DFT results

Within GW (G₀W₀@r2SCAN), KSnH in P21/m is found to have a calculated Eg of 1.24 eV.